| Compound | Symmetry | Method | Result |
|---|---|---|---|
| TiSiO4 | Cmmm | PBEsol+U | me* 0.89 m0 |
| Nb5P6 | #193 | PBE | E_form -0.70 eV atom⁻¹ |